[DFT (r2SCAN)] Rh₂PbAs (space group Pmc2₁): enthalpy of formation = -0.31 eV atom⁻¹
[hybrid DFT (HSE06)] Ba₄CuAuSb₂ (space group P4/mmm), on the lattice of Ba4CuAuAs2: effective mass of electrons = 0.17 m_e
[hybrid DFT (HSE06)] Zn₂Hg₂SSe₂Te (space group Amm2): theoretical minimum direct energy gap = 0.676 eV, median optical transition energy E_med = 5.285 eV
[DFT (r2SCAN)] Ta₂CuCS₂ (space group P3m1): elastic constant C33 = 311.6 GPa, elastic constant C44 = 66.90 GPa, Poisson's ratio (Voigt–Reuss–Hill average) = 0.296, polycrystalline P-wave velocity = 5.391 km s⁻¹, polycrystalline transverse sound velocity = 2.900 km s⁻¹, Debye temperature from elastic constants = 394.6 K
[hybrid DFT (HSE06)] NaCrSe₂ (space group P3̄m1), at 3 GPa: maximum local spin moment = 3.121 Bohr magnetons [experiment: NaCrSe2 (R-3m) at ambient pressure: ordered moment 2.3 μB (for Cr, neutron diffraction)]
[DFT (r2SCAN)] Ga₂Al₂NP₃ (space group P3m1), -1.5% uniaxial strain along [0001]: V/N = 17.6 Å^3/atom
[DFT (r2SCAN)] KNaLiCu₃P₂ (space group R3m): calculated density = 3.599 g/cm³, avg. NN distance rNN = 2.559 Å, a-axis length = 5.154 Å, lattice parameter c = 19.35 Å, ⟨d⟩ from the Cu site to its 2 NNs = 2.240 Å
[DFT (r2SCAN)] Al8Sn (space group I4/mmm): enthalpy of formation = 0.11 eV atom⁻¹
[r²SCAN+SOC] Nb2ZrTaW4Si4 (space group Amm2): theoretical band gap = 0.00 eV
[DFT-PBEsol] Ag₂CdGeS₃Te (space group P1): V/N = 24.1 Å^3/atom
[hybrid DFT (HSE06)] RbCuGe₂ (space group P4₂/mmc) (remark: doubtful: two programs disagree under PBEsol): calculated density = 2.590 g/cm³, avg. NN distance rNN = 2.658 Å, lattice parameter c = 8.538 Å
[DFT-PBEsol] Sc₅CuSe₆S₂ (space group R3m): theoretical minimum direct energy gap = 0.808 eV
[HSEsol] KScSiSe₂S₂ (space group P2₁): theoretical band gap = 2.93 eV
[optB88-vdW] LaTlS2 (space group R-3m): effective mass of electrons = 1.10 m_e
[hybrid DFT (HSE06)] NaCdAsO₄ (space group I4̄), on the lattice of NaZnAsO4: effective mass of electrons = 0.43 m_e
[r²SCAN+rVV10] C₄H₅BrClN₃ (space group P1̄), +1.5% biaxial strain in the (001) plane: effective mass of electrons = 3.41 m_e